crystal & system & method & remark & harmonic wave number of the lowest-energy mode in the band [cm-1] & maximum harmonic wavenumber among the band's modes [cm-1] \\
\hline
otherwise H-terminated Si(110) & band of the rock of CH3 bonded to Si (2 modes per cell) at the reacting site after the step SiH3CH3(g) → SiH3* + CH3* (at two bonded surface atoms (bare Si and bare Si)), cell area 1.3 nm² & r²SCAN+rVV10 & the product may have lower forms & 774 & 780 \\
bare Mo(110) surface & band of the bend of CH bonded to two C and two Mo (mixed with the bend of CH bonded to two C and Mo; C-C stretch of CH bonded to two C and Mo; the 4th highest in wavenumber of 7 such; 2 modes per cell) at the reacting site before the step C5H5* → C5H4* + H* (earlier: Cp is adsorbed alone), cell area 1.1 nm² & r²SCAN+rVV10 & such values missed their lab check in r2SCAN+rVV10 & 1029 & 1052 \\
amorphous SiO2 with 4.1 OH per nm² & band of the scissor of CH2 bonded to two C (2 modes per cell) at the reacting site after the step O-H* + SiMe3(NC4H8) → O-SiMe2(NC4H8)* + CH4, 1.5 nm² cell & r²SCAN+rVV10 & such values missed their lab check in r2SCAN+rVV10; one small patch, and a learned potential made the glass; the product may have lower forms & 1476 & 1482 \\
ruthenium(0001) carrying a quarter monolayer of oxygen in hcp hollows, (2×2) & band of the antisymmetric C-H stretch of CH3 bonded to N (mixed with the C-H stretch of CH3 bonded to N; the 3rd highest in wavenumber of 3 such; 2 modes per cell) at the reacting site after the step Hf(NMe2)4 → Hf(NMe2)3* + NMe2*, cell area 1.0 nm² & r²SCAN+rVV10 & such values missed their lab check in r2SCAN+rVV10; the product may have lower forms & 2946 & 2956 \\